Relaxed structures from a DFT study of interstitial C in GaAl7N8 (Cm)

They can include metastable forms and reference structures, such as a clean host or a free molecule. Learned potentials proposed many of the starting structures, and made any amorphous part.

A periodic cell (Al28CGa4N32, charge +2), relaxed in r2SCAN with forces of up to 0.66 eV/Å left:
65
Lattice="-5.0094 -6.2314 -5.3961 5.0094 -6.2314 5.3961 -5.0098 -6.2314 5.3975" pbc="T T T"
Al -5.02 -7.772 -2.67
N -4.367 -9.325 -1.853
Al -2.419 -3.094 -1.866
Al -2.481 -9.326 -1.793
N -4.414 -6.195 -1.809
Al -2.51 -6.158 -1.773
N -6.908 -12.453 -0.002
Al -4.997 -12.448 -0.011
N -6.945 -9.325 -0.025
Ga -5 -9.324 -0.023
N -1.895 -9.325 -0.002
N -1.934 -6.178 -0.017
N -1.926 -3.094 -0.011
Al -2.497 -10.917 0.817
Al -2.498 -7.733 0.817
Al -7.498 -10.855 0.873
N -4.385 -10.918 0.893
N 0.635 -10.855 0.889
N 0.634 -7.796 0.889
N -4.385 -7.732 0.894
Al -2.445 -4.675 0.937
N 0.584 -4.633 0.923
N 0.586 -1.555 0.924
Al -7.621 -13.735 1.11
N -1.88 -10.925 2.602
N -1.88 -7.724 2.601
Al -4.992 -13.994 2.709
N -1.891 -14.003 2.719
N -6.894 -10.891 2.667
Al -5.008 -10.912 2.664
Al 0.021 -10.894 2.655
Al 0.021 -7.756 2.655
Al -5.009 -7.738 2.665
N -1.892 -4.647 2.719
Al -0.012 -4.647 2.726
N -6.893 -13.949 2.779
Al -2.602 -9.324 3.125
N -4.367 -12.433 3.54
N 0.678 -9.325 3.49
N -4.368 -6.218 3.541
N -4.417 -15.557 3.581
Al -2.515 -15.556 3.588
Al -2.486 -12.435 3.58
N -4.416 -9.325 3.556
Al 2.498 -6.262 3.625
Al -2.487 -6.215 3.58
N 0.595 -6.223 3.587
C -1.756 -9.322 4.879
Al -4.997 -15.557 5.38
Ga -5.011 -12.458 5.357
N -1.898 -12.429 5.394
Al 0.012 -12.434 5.385
Al -4.997 -9.324 5.384
Ga 0.496 -9.326 5.367
N 3.075 -6.241 5.381
N -2.099 -9.327 6.013
Al -2.489 -14.027 6.269
N 0.649 -10.928 6.323
N 0.65 -7.723 6.323
Al 2.564 -7.745 6.333
Al -2.613 -11.149 6.507
N -1.885 -13.991 8.063
Al 0.017 -10.888 8.106
N -1.885 -10.935 8.175
Ga -0.002 -12.424 10.755

A periodic cell (Al28CGa4N32), relaxed in r2SCAN with forces of up to 0.15 eV/Å left:
65
Lattice="-5.0094 -6.2314 -5.3961 5.0094 -6.2314 5.3961 -5.0098 -6.2314 5.3975" pbc="T T T"
Ga -4.948 -6.274 -5.291
Al -5.052 -7.843 -2.606
N -4.388 -9.398 -1.77
N -4.416 -6.27 -1.768
Al -2.509 -6.27 -1.814
Al -2.481 -3.13 -1.757
Al -7.515 -9.381 -1.748
Al -2.489 -9.427 -1.695
N -6.556 -12.011 -0.286
Al -0.002 -9.344 0.034
Al -4.99 -6.272 0.043
N -1.968 -6.268 0.019
Ga -0.02 -6.269 0.031
Al -0.043 -3.198 0.027
N -1.926 -3.15 0.028
N -1.934 -12.497 0.052
Ga -5.034 -9.395 0.071
N -1.891 -9.375 0.067
N -6.984 -9.313 0.062
C -7.35 -12.686 0.551
Al -2.496 -7.829 0.937
Al -2.514 -4.698 0.899
N 0.628 -4.692 0.949
N -4.316 -10.947 0.985
Al -2.434 -10.924 0.98
Al -7.573 -10.839 1.009
N 0.541 -10.836 0.983
N -4.38 -7.791 0.974
N 0.617 -7.836 0.96
N 0.488 -1.723 1.011
Al -5.005 -14.058 2.732
Al -4.984 -10.935 2.74
N -1.87 -7.832 2.747
Al 0.035 -7.82 2.738
N -1.879 -4.661 2.662
Al 0.024 -4.706 2.726
N -6.903 -14.124 2.81
N -1.924 -14.053 2.765
N -6.876 -10.902 2.771
N -1.892 -10.94 2.778
Al -0.008 -10.926 2.766
Al -4.974 -7.826 2.756
Al -2.445 -6.23 3.492
N -4.404 -15.609 3.637
N -4.394 -12.5 3.597
N 0.632 -9.372 3.61
N -4.331 -6.263 3.633
N 0.709 -6.263 3.561
Al 2.58 -6.272 3.625
Al -2.499 -12.498 3.654
N -4.399 -9.38 3.651
Al -2.504 -9.387 3.656
N -1.883 -12.519 5.441
N -1.945 -9.495 5.444
Ga -0.003 -9.375 5.446
Al 0.254 -6.219 5.365
N 0.621 -7.774 6.343
Al -2.5 -14.024 6.358
Al -2.489 -11.018 6.352
N 0.616 -10.975 6.362
Al 2.538 -7.835 6.357
Al -2.659 -8.17 6.508
N -1.856 -14.05 8.141
N -1.864 -10.946 8.146
Al 0.031 -10.934 8.149

A periodic cell (Al28CGa4N32, charge +1, atomic moments summing to 0.6 μB), relaxed in r2SCAN with forces of up to 0.45 eV/Å left:
65
Lattice="-5.0094 -6.2314 -5.3961 5.0094 -6.2314 5.3961 -5.0098 -6.2314 5.3975" pbc="T T T"
Ga -5.006 -6.273 -5.332
Al -5.047 -7.835 -2.597
N -4.386 -9.399 -1.782
N -4.413 -6.268 -1.755
Al -7.522 -9.393 -1.748
Al -2.488 -9.427 -1.706
Al -2.511 -6.269 -1.747
Al -2.489 -3.107 -1.714
N -1.979 -12.497 0.046
Al -0.012 -9.359 0.031
Al -4.994 -6.269 0.049
N -1.958 -6.268 0.049
Ga -0.006 -6.269 0.041
Al -0.025 -3.179 0.031
N -1.908 -3.139 0.049
N -6.973 -9.377 0.065
Ga -5.016 -9.401 0.059
N -1.896 -9.392 0.057
C -7.24 -12.527 0.535
N 0.629 -7.857 0.948
Al -2.504 -7.847 0.911
Al -2.51 -4.686 0.901
N 0.63 -4.678 0.945
N -4.346 -10.958 0.986
Al -2.452 -10.917 0.991
N 0.523 -10.876 1
N -4.39 -7.797 0.965
N 0.51 -1.671 1.004
Al -7.653 -10.71 1.153
Al -4.997 -14.058 2.748
N -1.879 -7.858 2.694
Al -4.989 -7.841 2.742
Al 0.033 -7.825 2.723
N -1.883 -4.668 2.672
Al 0.028 -4.712 2.72
N -6.902 -14.095 2.824
N -1.914 -14.059 2.786
N -6.896 -10.903 2.829
Al -4.992 -10.94 2.754
N -1.908 -10.938 2.788
Al -0.032 -10.934 2.798
Al -2.502 -6.261 3.366
N 0.727 -6.269 3.54
N -4.405 -15.617 3.645
N -4.397 -12.501 3.604
N -4.407 -9.379 3.649
N 0.624 -9.37 3.615
N -4.357 -6.266 3.612
Al 2.589 -6.268 3.588
Al -2.507 -12.499 3.66
Al -2.515 -9.375 3.651
N -1.465 -6.138 4.954
N -1.886 -12.503 5.443
Al 0.396 -6.252 5.366
N -1.965 -9.398 5.457
Ga -0.009 -9.364 5.455
Al -2.492 -14.026 6.343
Al -2.49 -10.98 6.342
N 0.615 -10.968 6.357
N 0.649 -7.793 6.369
Al 2.55 -7.846 6.383
Al -2.66 -8.08 6.547
N -1.862 -14.065 8.129
N -1.865 -10.932 8.13
Al 0.018 -10.923 8.137

A periodic cell (Al56CGa8N64, charge +1, atomic moments summing to 0.6 μB), relaxed in r2SCAN with forces of up to 0.19 eV/Å left:
129
Lattice="-10.0192 -6.2314 0.0014 10.0192 -6.2314 -0.0014 -0.0004 -6.2314 10.7936" pbc="T T T"
N 3.044 -9.367 0.008
Al -5 -6.231 0
N -1.95 -6.231 0.001
Ga 0.001 -6.234 0.026
N 3.043 -3.105 0.012
Ga 5.007 -3.125 0
C 2.781 -6.257 0.483
Al -2.467 -10.879 0.925
N 0.606 -10.882 0.923
Al 2.504 -10.942 0.901
Al -7.515 -7.759 0.903
N -4.399 -7.759 0.919
Al -2.504 -7.792 0.908
N 5.65 -7.756 0.919
Al 7.547 -7.812 0.92
N -4.399 -4.7 0.918
Al -2.505 -4.67 0.908
N 5.663 -4.693 0.931
N 0.607 -1.582 0.922
N 0.515 -7.871 0.959
N 0.525 -4.598 0.957
Al 2.353 -8.046 1.102
Al 2.366 -4.439 1.103
Al 0.006 -14.021 2.709
Al -4.995 -10.905 2.705
N -1.887 -10.901 2.711
Al 0.007 -10.905 2.711
N 3.106 -10.91 2.695
N -6.911 -7.785 2.697
Al -5.005 -7.789 2.699
N -1.928 -7.794 2.714
Al -0.049 -7.798 2.746
Al 5.019 -7.785 2.697
N 8.129 -7.792 2.706
Al -5.006 -4.672 2.698
N -1.926 -4.668 2.712
Al -0.045 -4.665 2.744
N 3.117 -7.82 2.773
N 3.122 -4.641 2.778
Al -2.484 -12.463 3.603
N 0.599 -12.463 3.599
Al 2.5 -12.464 3.59
Al -2.518 -9.352 3.603
N 0.628 -9.35 3.572
Al 2.523 -9.378 3.644
Al -7.496 -9.314 3.647
N -4.414 -9.348 3.594
N 5.604 -9.342 3.587
Al 7.501 -9.34 3.599
N -4.394 -6.23 3.552
Al -2.507 -6.23 3.606
N 0.588 -6.231 3.595
Al 2.491 -6.231 3.614
N 5.636 -6.231 3.556
N 0.629 -3.112 3.571
Ga -0.004 -15.571 5.407
Ga -5.007 -12.462 5.396
N -1.9 -12.463 5.402
Al 0.003 -12.463 5.396
N 3.056 -12.463 5.388
Al -4.991 -9.351 5.394
N -1.952 -9.353 5.396
Ga -0.005 -9.352 5.407
N -6.896 -9.349 5.413
N 3.124 -9.341 5.407
Al 5.029 -9.34 5.39
N 8.068 -9.339 5.393
Ga -5.005 -6.23 5.388
N -1.89 -6.231 5.397
Al 0.015 -6.231 5.404
N 3.059 -6.231 5.406
Al -2.498 -14.014 6.307
N 0.621 -13.98 6.328
Al 2.512 -14.037 6.27
Al -7.498 -10.902 6.311
N -4.39 -10.874 6.322
Al -2.498 -10.911 6.307
N 0.619 -10.943 6.325
Al 2.509 -10.884 6.261
N 5.644 -10.866 6.291
Al 7.533 -10.904 6.29
N -4.377 -7.824 6.295
Al -2.487 -7.788 6.292
N 0.631 -7.76 6.313
Al 2.522 -7.791 6.31
N 5.629 -7.819 6.321
N 0.631 -4.701 6.313
N 3.139 -14.05 8.047
N 3.136 -10.867 8.027
Al -5.005 -14.022 8.099
N -1.893 -14.012 8.104
Al -0.001 -14.022 8.102
Al -9.988 -10.893 8.089
N -6.905 -10.899 8.108
Al -5.005 -10.903 8.098
N -1.893 -10.913 8.103
Al -0.001 -10.902 8.101
Al 5.048 -10.898 8.063
N 8.163 -10.883 8.075
Al -4.968 -7.793 8.069
N -1.856 -7.81 8.076
Al 0.032 -7.8 8.087
N 3.114 -7.794 8.107
Al 2.506 -12.455 8.719
N 5.74 -12.462 8.876
Al 7.605 -12.462 8.919
Al -2.488 -15.579 8.986
N 0.601 -15.569 9
Al 2.5 -15.574 8.99
Al -7.497 -12.462 8.992
N -4.417 -12.462 8.996
Al -2.516 -12.462 8.994
N 0.657 -12.462 8.975
N 0.602 -9.356 9
Al 2.502 -9.352 8.989
N 5.633 -9.352 8.956
N -4.385 -9.342 8.957
Al -2.487 -9.346 8.986
N 0.62 -6.231 8.955
N 3.549 -12.349 10.304
Al 5.413 -12.449 10.7
N -1.914 -15.578 10.786
Al -0.029 -15.606 10.781
Ga 5.007 -15.568 10.791
N -6.909 -12.465 10.79
N 8.027 -12.461 10.777
Ga 10.007 -12.464 10.786
N -1.913 -9.347 10.787
Al -0.025 -9.323 10.782
